Calculated properties

[r²SCAN] Rh₂NbGa (#139): 4d orbital population per Rh atom (occupied states) = 8.2, occupied Rh 4d band centre relative to E_F = -3.32 eV, 4d orbital population per Nb atom (occupied states) = 4.0, occupied Nb 4d band centre relative to E_F = -3.47 eV, 4s orbital population per Ga atom (occupied states) = 1.1, occupied Ga 4s band centre relative to E_F = -7.75 eV
[r²SCAN+rVV10] Ti2AsSe2 (R-3m): 3d orbital population per Ti atom (occupied states) = 2.8, occupied Ti 3d band centre relative to E_F = -2.97 eV, 4s orbital population per As atom (occupied states) = 1.6, occupied As 4s band centre relative to E_F = -11.96 eV, 4p orbital population per As atom (occupied states) = 3.9, occupied As 4p band centre relative to E_F = -4.03 eV
[r²SCAN] V6CoAs (Pm-3): 3d orbital population per V atom (occupied states) = 4.0, occupied V 3d band centre relative to E_F = -1.73 eV, 3d orbital population per Co atom (occupied states) = 7.7, occupied Co 3d band centre relative to E_F = -2.37 eV, 4s orbital population per As atom (occupied states) = 1.5, occupied As 4s band centre relative to E_F = -12.76 eV
[r²SCAN] L21 ErAu₂In: 5p orbital population per In atom (occupied states) = 2.5, occupied In 5p band centre relative to E_F = -3.25 eV
[r²SCAN] MoNi14Al (P4/mmm): 4d orbital population per Mo atom (occupied states) = 5.4, occupied Mo 4d band centre relative to E_F = -3.59 eV, 3d orbital population per Ni atom (occupied states) = 8.8, occupied Ni 3d band centre relative to E_F = -2.25 eV, 3p orbital population per Al atom (occupied states) = 2.6, occupied Al 3p band centre relative to E_F = -4.44 eV
[r²SCAN+rVV10] PbThCl₁₄ (#1): 3p orbital population per Cl atom (occupied states) = 5.2, band center ε_3p − E_VBM of occupied Cl states = -1.89 eV
[r²SCAN+U] Ac₅Mo₂O₁₂ (#12): 2p orbital population per O atom (occupied states) = 4.7, occupied O 2p band centre relative to E_F = -3.68 eV
[r²SCAN] Ba₂CaPd₄Ge₃ (#115): 4p orbital population per Ge atom (occupied states) = 3.2, occupied Ge 4p band centre relative to E_F = -2.52 eV
[r²SCAN] Ti4ZnBi (Cmmm): 6p orbital population per Bi atom (occupied states) = 3.8, occupied Bi 6p band centre relative to E_F = -3.96 eV
[r²SCAN+U] Ba₂Co₂AlF₁₁ (#145): 2p orbital population per F atom (occupied states) = 5.8, band center ε_2p − E_VBM of occupied F states = -3.81 eV
[r²SCAN] Ba₂PdInO₆ (#225): 5p orbital population per In atom (occupied states) = 0.7, occupied In 5p band centre relative to E_F = -3.82 eV, 2p orbital population per O atom (occupied states) = 5.0, occupied O 2p band centre relative to E_F = -1.86 eV
[r²SCAN] Ba₂Lu(BO₃)₂Cl (#11): 2p orbital population per B atom (occupied states) = 1.1, band center ε_2p − E_VBM of occupied B states = -4.13 eV, 2p orbital population per O atom (occupied states) = 5.0, band center ε_2p − E_VBM of occupied O states = -2.47 eV, 3p orbital population per Cl atom (occupied states) = 5.8, band center ε_3p − E_VBM of occupied Cl states = -2.17 eV
[r²SCAN+rVV10] SnReO₄Cl (#31): 2p orbital population per O atom (occupied states) = 4.7, band center ε_2p − E_VBM of occupied O states = -3.50 eV, 3p orbital population per Cl atom (occupied states) = 5.5, band center ε_3p − E_VBM of occupied Cl states = -1.76 eV
[r²SCAN+rVV10] C₄H₉Cl₂N₃Pt (#15): 5d orbital population per Pt atom (occupied states) = 8.5, band center ε_5d − E_VBM of occupied Pt states = -1.81 eV, 2p orbital population per C atom (occupied states) = 2.6, band center ε_2p − E_VBM of occupied C states = -5.81 eV, 2p orbital population per N atom (occupied states) = 3.9, band center ε_2p − E_VBM of occupied N states = -6.19 eV
[r²SCAN] FePd6Bi (P4/mmm): 6p orbital population per Bi atom (occupied states) = 3.0, occupied Bi 6p band centre relative to E_F = -4.55 eV
[r²SCAN+rVV10] C₆H₁₁NO₂ (#14): 2p orbital population per C atom (occupied states) = 2.8, band center ε_2p − E_VBM of occupied C states = -4.67 eV, 1s orbital population per H atom (occupied states) = 0.7, band center ε_1s − E_VBM of occupied H states = -5.39 eV, 2p orbital population per O atom (occupied states) = 4.8, band center ε_2p − E_VBM of occupied O states = -3.13 eV